## amorphous In-Zn oxide (In:Zn = 1:2), O atom (bonded to 4 Zn; 2.68 Å from the defect) at an O vacancy holding one H (charge +1; as H on metal; the missing O was bonded to 1 In and 3 Zn; nearest metals Zn at 1.7 Å, In at 1.9 Å, Zn at 2.2 Å, Zn at 2.7 Å and In at 3.3 Å)
LAK on r²SCAN geometries results
remark: such values missed their lab check; a learned potential made the glass
¹⁷O quadrupole coupling constant (C_Q): 1.79 MHz